Calculated properties

crystal	case	functional	remark	result
c-indium oxide	Cr at the In position, defect charge +2, S = 1/2, In position (6 × O, d_avg = 2.19 Å), ~C2 point symmetry	r2SCAN on HSE06 geometries	-	integrated spin density summed over all Cr sites 1.12 electrons; integrated spin density summed over all In sites 0.02 electrons; integrated spin density summed over all O sites -0.14 electrons
wet-etch step in which aqueous HF2⁻ and NH4⁺ together break the Si-N bond of the SiCN model Si(CH3)(NH2)2-NHSiH3	associative reaction path, 1 M etchant as a preformed complex, 3 added explicit waters	ωB97M-V/SMD//B3LYP-D4	this method missed its lab check	relative Gibbs energy of intermediate 3 (adduct, 25 °C, separated reactants = 0) -37.1 kJ mol⁻¹; free energy of the H-transfer transition state TS4 relative to the isolated reactants at 25 °C -12.9 kJ mol⁻¹; free energy of the adduct INT4 relative to the isolated reactants at 25 °C -13.0 kJ mol⁻¹; ΔG(TS5) vs. separated reactants (H transfer, 25 °C) 2.1 kJ mol⁻¹; free energy of intermediate 5 (adduct) at 25 °C with respect to the separated reactants -5.4 kJ mol⁻¹; ΔG(isolated reactants → TS6) at 25 °C with the Si-N bond breaking in TS6 -3.8 kJ mol⁻¹
W on Hf's site near the interface of amorphous HfO2 on monolayer WS2	2.8 Å into the amorphous HfO2 from interface 1, at a site bonded to 6 O	HSE06+D3(BJ)	one site in one model	total spin moment in charge state +2 0.00 Bohr magnetons; minimum bond length at the W atom (W–O bond), charge state +2 1.763 Å; IAO charge of the W atom, charge state +2 2.01 e
4H-silicon carbide	C-on-Si antisite complexed with O at the C position, 4H polytype, charge +1, spin 1/2, on the hexagonal site of C and the quasi-cubic site of Si, about Cs symmetry, nucleus: Si with 4 C at 1.87 to 1.93 Å, 3.04 Å from the atom with the most spin, mean of 2 alike	DD-PBE0 on HSE06 geometries	-	atomic spin population (Voronoi partitioning) 0.018 electrons